crystal & symmetry & case & functional & remark & formation energy with Fermi level in mid gap [eV] \\
\hline
KNaNdTaO5 & P4/nmm & F-for-O substitution (FO), site 8j at 0.02 0.02 0.67, in the growth that favours it most & r²SCAN with HSE06 band edges & further charges may be stable & -0.68 \\